First-principles data

DFT (PBEsol) predicts that Al$_{3}$Ga$_{2}$RuSc$_{3}$ [No. 189] has a ΔE$_{f}$ of -0.7 eV per atom.

DFT (PBEsol) gives the (010) surface of Mg3In2Ga [Cmmm] (13.6 Å film) an E$_{vac}$ − E$_{F}$ of 3.9 eV.

MACE-MPA-0+D3(BJ) (machine-learned potential) gives AlAs$_{3}$In$_{4}$Sb$_{2}$ [No. 8] a volume per atom of 30 A^3/atom.

PET-OMAD-S (machine-learned potential) gives a neutral In vacancy (VIn) in AuHfIn [No. 139] (pure-element reservoirs, 30-atom supercell) a formation enthalpy of 1.1 eV.